Simulation summary

C segregated at the Σ7 (321)[-111] symmetric tilt grain boundary in fcc Cu, one impurity atom per 0.96 nm² | RPBE (remark: only its sign in r2SCAN was checked against measurements) | Δ(2γ_int) per solute atom in the Rice-Wang model, solute at its most stable site on either fracture surface (negative = embrittling): -0.08 eV
IGZO (InGaZnO4) in No. 10, F_i defect, Ga and Zn ordered in rows, charge +2, spin 3/2, about Cs symmetry, nucleus: O with 2 Ga at 1.84 to 2.09 Å and 1 Zn at 2.24 Å, 5.75 Å from the atom with the most spin, mean of 2 alike | PBEsol on HSE06 geometries | ¹⁷O isotropic hyperfine coupling constant: -9.03 MHz | electron–nuclear dipolar coupling constant T for ¹⁷O (A∥ = A_iso + 2T): -21.5 MHz | ¹⁷O CQ: -4.81 MHz | Voronoi spin population of the atom: 0.430 electrons
F-terminated α-Al2O3(0001) (10.2 F/nm²), reaction AlH2* + F* → Al vacancy + AlH2F(g) at a top Al atom (originally bonded to 3 F and 3 O), with surface reconstruction, 1.37 nm² surface cell | ωB97M-V//r²SCAN+rVV10 (remark: not checked against measurements; a state may be metastable; the starting site has a lower form; the surface has many rebuilt forms, and lower ones may exist) | E_des(etch product): 3.34 eV
gaseous GeH2(PMe3), name: dihydrido(trimethylphosphine)germanium | ωB97X-D3(BJ) | net Hirshfeld charge on the Ge atom: -0.13 e | Hirshfeld charge on each terminal H atom bonded to the central Ge: -0.11 e | Hirshfeld charge on the trimethylphosphine ligand: 0.35 e
Zr2Al2O7 with an amorphous structure, reaction Zr-O + HF → Zr-F + H-O of one molecule with one Zr-O bond, for cleavage of one typical Zr–O bond of length 2.38 Å, Zr center bound to 7 O, departing O bound to 1 Al and 3 Zr, angles at O of 87°, 90° and 129° to the bond | r²SCAN+rVV10 (remark: a learned potential made the glass; the molecule splits at another bond first) | computed Γ-point band gap of the product supercell: 3.75 eV
amorphous In-Ga-Zn oxide (In:Ga:Zn = 1:3:2), O atom (bonded to 2 Ga and 1 Zn at 1.88 to 1.98 Å), defect-free, quenched sample 2 | LAK on r²SCAN geometries (remark: such values missed their lab check; a learned potential made the glass) | ¹⁷O QCC (C_Q): 4.30 MHz
gaseous RuH2Cl2⁺, quartet, rearranged, cation of: dichlorodihydridoruthenium | ωB97X-D3(BJ) | E_ZPE: 0.452 eV | lowest harmonic vibrational wavenumber: 52 cm⁻¹ | maximum harmonic wavenumber ν̃_max: 2905 cm⁻¹
BCl3 on the Ge(100)-(2×1):Cl surface, one Cl on every dimer atom, associative (non-dissociative) adsorption at 0.78 nm⁻² | HSE06-D3//r²SCAN+rVV10 (remark: not checked against measurements) | adsorption energy (negative if bound): -0.29 eV
amorphous SiO2 surface bearing 4.1 OH per square nanometer, etch step (*O)SiF3 + SF4(g) → *OSF3 + SiF4(g) (SF4 breaking the last Si-O back bond; once the site has reacted with 2 HF), four-coordinate Si site, Si-F = 1.56/1.57/1.57 Å and Si-O = 1.60 Å in the initial state, 1.60 Å bond dissociates, 1.45 nm² periodic cell | transition-state theory on HSE06-D3(BJ)//r²SCAN+rVV10 with a ωB97M-V cluster correction (remark: r2SCAN+rVV10 missed its lab check on barriers; one patch of a glass that a learned potential made; one site of one small amorphous model; the products lie above the transition state; the surface is metastable, as it has a lower form) | log10(r/s⁻¹) for barrier crossing per vacant site from the gas at 1 Torr and 25 °C: -3.9 | log10(r/s⁻¹) for barrier crossing per vacant site from the gas at 1 Torr and 250 °C: -2.1 | log10(r/s⁻¹) for barrier crossing per vacant site from the gas at 1 Torr and 600 °C: -1.0 | log10 of the rate constant in s⁻¹ for reaction from the adsorbed state at 25 °C: 0.9 | log10 of the rate constant in s⁻¹ for reaction from the adsorbed state at 250 °C: 5.2 | log10 of the rate constant in s⁻¹ for reaction from the adsorbed state at 600 °C: 7.6
4H-silicon carbide, S_C defect, 4H structure, uncharged defect at the h site of the C sublattice, mean over all directions | PBEsol (partly with r²SCAN force constants) + T-matrix and Boltzmann transport (remark: the same calculation in r2SCAN missed its lab check; from a small supercell, whose images affect the defect strongly) | lattice thermal conductivity (LTC) with 1 × 10^17 defects/cm^3 at T = 300 K: 425 W/m-K | κ_lat(300 K) at a defect concentration of 1×10¹⁸ cm⁻³: 417 W/m-K | lattice thermal conductivity at 300 K for a defect concentration of 1 × 10¹⁹ cm⁻³: 363 W/m-K | phonon thermal conductivity at 300 K and a defect density of 1 × 10²⁰ cm⁻³: 218 W/m-K | κph (T = 300 K, n_def = 1 × 10²¹ cm⁻³): 98.7 W/m-K
free pair of neutral beryllium and antimony atoms, state: lowest found, energy reference: free atoms | scalar-relativistic PBE0 (remark: not checked against measurements) | energy relative to the separated atoms at R = 1.5 Å: 6.098 eV | energy relative to the separated atoms at R = 1.6 Å: 3.530 eV | energy relative to the separated atoms at R = 1.8 Å: 0.568 eV | energy relative to the separated atoms at R = 2 Å: -0.607 eV | energy relative to the separated atoms at R = 2.2 Å: -1.034 eV
S-site N in free-standing GaS single layer | r²SCAN+rVV10 | most stable charge state for EF at midgap: -1 e